First-principles data

Formula	Space group	System	Method	Remark	Result
TaMnIr2	I-4m2, tetragonal	-	PET-OMat-S (machine-learned potential)	not the ground state	bulk modulus 216 GPa
Sn3Pb5	P-43m	-	HSE06 hybrid DFT	-	volume 39.2 Å³/atom
CaBrF	F-43m	-	DFT (PBEsol)	-	highest zone-centre vibration of the computed cell 240.0 cm⁻¹
LiScAuGa	F-43m	-	RPA@r2SCAN	-	formation energy -0.63 eV/atom
TaWSe2Te2	P3m1, trigonal	biaxial ε∥ = +0.5%, (0001) plane	v2-sregTM	-	density of states within about 0.2 eV of the Fermi level 0.497 states/eV per atom
HfZrMoCo	P4mm, tetragonal	-	vdW-DF2	-	density of states within about 0.2 eV of the Fermi level 0.916 states/eV per atom; mean Fermi velocity 3.221 10⁵ m/s; spin polarisation near the Fermi level -11.28 %; largest spin moment on one atom 0.631 μB
Nb2CrMn	Fm-3m, cubic	-	SCAN+rVV10	-	formation energy 0.05 eV/atom
MgInZr8Ag2	I4/mmm	-	HISS	-	calculated band gap 0.00 eV